Computed values

r2SCAN+rVV10 gives an O atom (in C6H19BHfN3O2; bonded to H and B; accepting an H bond from O) of the adsorbed product of the step B-O-H* + Hf(NMe2)4 → B-O-Hf(NMe2)3* + HNMe2 (earlier: BCl3 binds at O-H and loses Cl as HCl, then H2O replaces the grafted group's Cl with OH, releasing HCl (twice)) on α-cristobalite SiO2(101) with 4.9 Q³ silanols/nm² (coverage 0.61 per nm²) (remark: the product may have lower forms) a r(O-H) of 0.96 Å, a r(O-B) of 1.38 Å, a length of the hydrogen bond accepted from oxygen, measured between H and the acceptor of 1.91 Å and a vertical offset Δz from the highest non-H atom of the pre-adsorption surface of 1.3 Å.
r2SCAN+rVV10 predicts that a surface O atom (bonded to H and Al, and to Si of the adsorbate; 0.1 Å below the adsorbate-free surface's top heavy atom) beside intact adsorbed Si2Cl6 on amorphous Al2O3 with 7.2 OH per nm² (coverage 0.90 per nm²) (remark: one small patch, and a learned potential made the glass; the surface is metastable, as it has a lower form; a bond of the surface opens) has a r(O-H) of 0.97 Å, a r(O-Al) of 1.89 Å and a length of the O-Si bond to the adsorbed species of 1.74 Å.
r2SCAN+rVV10 predicts that a surface O atom (bonded to H and 2 Hf; 0.3 Å below the adsorbate-free surface's top heavy atom) beside the adsorbed product of the step O-H* + Hf(OtBu)4 → O-Hf(OtBu)3* + tBuOH on hydroxylated monoclinic HfO2(-111), with 2.3 terminal OH and 2.3 bridging OH per nm² (coverage 0.76 per nm²) (remark: the product may have lower forms) has a r(O-H) of 0.96 Å, a shortest O–Hf bond of 2.23 Å and a longest O–Hf bond length of 2.28 Å.